Computed values

MgZnLa2Al2 [Immm]
functional: PBEsol
remark: without LO-TO splitting
top zone-centre optical mode: 319 cm⁻¹

NaBaOH [P4/nmm]
functional: MACE-MPA-0 (machine-learned potential)
remark: without LO-TO splitting
top zone-centre optical mode: 1062 cm⁻¹

TaPd₈ [I4/mmm]
functional: GFN1-xTB (tight binding)
remark: without LO-TO splitting
top zone-centre optical mode: 195 cm⁻¹

Ca2NiCu3Ga4 [P-4m2]
functional: MACE-MPA-0 (machine-learned potential)
remark: without LO-TO splitting
top zone-centre optical mode: 203 cm⁻¹